Calculated properties

Compound, Functional, Remark, "Site-to-site spread (1σ) in the energy of an OH group next to two trapped electrons, referenced to the hydride, for charge state -1 [eV]"
amorphous indium gallium tin oxide (In:Ga:Sn = 4:1:1 in atomic ratio) with interstitial hydrogen, HSE06 (relaxed in HSE06), "a learned potential made the glass; not checked against measurements; some of its traps are shallow in r2SCAN, and may ionise in a larger cell", 0.48